Calculated properties

1. diamond cubic Si (Fd-3m), B on Si's site next to Se on Si's site, charge +1, C3v symmetry, local vibrational mode: the only one, 2-fold degenerate: DFT-r2SCAN change in harmonic wavenumber when the defect's boron-11 atom is replaced by boron-10 25.7 1/cm
2. Pca2_1 ZrO2 (101) slab in vacuum (8 cation layers), polar c axis, coverage of 1 H2O per 37 Å² on each face: r²SCAN+rVV10 (remark: not checked against measurements; it may have no barrier to the lower form; only metastable) mean metal–OH distance for OH bonded to 3 metal atoms at the positive polar face 2.31 Å, average Bader charge of OH coordinated to 3 cations on the positively polarized surface -0.72 e
3. amorphous SiO2 with 4.1 OH per 100 Å² of surface, reaction O-H* + Ti(NMe2)4 → O-Ti(NMe2)3* + HNMe2 (Ti(NMe2)4 = tetrakis(dimethylamido)titanium) at a full inhibitor layer of bis(dimethylamino)dimethylsilane (bound by SiMe2(NMe2)2 + H* → SiC4H12N* + C2H7N; 2.1 per nm²), lateral cell area: 1.45 nm²: r²SCAN+rVV10 (remark: not checked against measurements; an unconfirmed saddle; one patch of a glass that a learned potential made; the slab has a lower form) TS energy relative to separated reactants -0.23 eV, activation energy Ea referenced to the adsorbed state 0.48 eV, TS energy on the inhibited surface relative to that on the uninhibited surface, each at its best site 1.13 eV
4. gaseous B(vinyl)2, name: divinylboron: binary-encounter-Bethe (BEB) theory on Hartree-Fock orbitals with an ωB97M-V threshold (remark: not checked against measurements) total electron-impact ionization cross section at the peak 11.8 Å², electron energy at the ionization cross section maximum 70 eV
5. initially bare C-type (bixbyite) In2O3(111) after HF adsorption to a surface coverage of 5.1 per square nanometer, removal of one surface atom as H2O(g), lateral cell area of 1.78 nm²: HSE06//r²SCAN+rVV10 (remark: not checked against measurements; a rebuilt layer, which a real surface needn't reach; an upper bound) minimum removal energy over the sites sampled, any ligands coming from the surface 0.89 eV
6. wurtzite Al0.67Sc0.33N(0001) sandwiched between short-circuited Zr-terminated ZrB2(0001) electrodes, 8 cation planes thick, ordered alloy with zigzag chains of the rarer cation, AlB2-type ZrB2 strained to fit the film, abrupt single-domain model, at the interface that the polarization points away from: r²SCAN+rVV10 (remark: not checked against measurements) d(outermost film cations–first electrode plane) 2.37 Å, rumpling of the electrode's first atomic plane 0.01 Å, electrode Bader charge (half nearest the interface) 6.53 e/nm², average Bader charge of the film's outermost N atoms -2.22 e, z(outermost N) − z(outermost cations) in the film (z pointing outward) 0.73 Å
7. a-InGaZnO4 functionalized with OH at 6.9 groups/nm², O atom (bonded to O and Ga of the surface) of adsorbed atomic O, coverage 0.86 × 10¹⁴ cm⁻²: r²SCAN on r²SCAN+rVV10 geometries (remark: one small patch, and a learned potential made the glass; the surface is metastable, as it has a lower form; a bond of the surface opens; less sure, as electrons probably drifted into a level that the hole pulls down) Q_Bader of O (final state, incl. core-hole charge) -0.35 e, adsorbate's uptake of Bader electrons in response to core ionisation (overstates the charge transfer) 0.71
8. gas-phase dissociative electron attachment e⁻ + Si(OH)(OEt)3 → Si(OEt)3 + OH⁻: r²SCAN-D4//ωB97X-D3(BJ) (remark: not checked against measurements) 0 K thermochemical threshold energy 4.00 eV